DFT results

Ba4UTi3O12 (I4/mmm, #139) by r2SCAN+U -> abs(m_spin) on U (SOC) 0.83 μ_B
Fe4CoIr7 (P-3m1, #164) by DFT (r2SCAN) -> abs(m_spin) on Fe (SOC) 3.06 μ_B, abs(m_spin) on Co (SOC) 2.00 μ_B
KRaAmWO6 (F-43m) by DFT (r2SCAN) -> abs(m_spin) on Am (SOC) 5.06 μ_B, total spin moment M_spin with spin–orbit coupling (SOC) 5.81 μB per formula unit
KNpV2O8 (C2/m, #12) by DFT (r2SCAN) -> abs(m_spin) on Np (SOC) 1.64 μ_B, total spin moment M_spin with spin–orbit coupling (SOC) 1.88 μB per formula unit
Rb2PuSnTe4 (P2/m, #10) by r2SCAN+rVV10 -> abs(m_spin) on Pu (SOC) 4.59 μ_B, total spin moment M_spin with spin–orbit coupling (SOC) 4.36 μB per formula unit
KAmHP3O10 (P-1, #2) by DFT (r2SCAN) -> abs(m_spin) on Am (SOC) 5.31 μ_B, total spin moment M_spin with spin–orbit coupling (SOC) 5.84 μB per formula unit
U3Rh3Sb4 (I-43d) by DFT (r2SCAN) -> abs(m_spin) on U (SOC) 1.87 μ_B
double perovskite Ba2MnWO6 by r2SCAN+U -> abs(m_spin) on Mn (SOC) 4.24 μ_B